{"formula": "a Si dangling bond (backed by three C) with added S near the interface of SiO2 on the polar faces of 4H-SiC", "case": "0.8 Å into the 4H-SiC from interface 1, the Si face, (0001), of 4H-SiC against SiO2", "xc": "TASK", "remark": "one site in one model; a lower structure may be missing; the passivant also bonds to other atoms; its rebonding leaves an atom further out short of a bond; its depth differs with its charge; the same calculation in HSE06 missed its lab check", "+1/0 CTL referenced to the 4H-SiC VBM [eV]": 0.30}